Compound; Case; Method; Remark; Segregation energy at the most favorable site relative to the corresponding bulk TiSi2 site, negative if segregating [eV]
S substitutionals on Si sites at the (101) TB in C54 TiSi2; 1.24 solute atoms per nm², with a the shortest axis and c the longest; PBEsol; "not checked against measurements; the solute's site lies off the boundary plane"; 0.15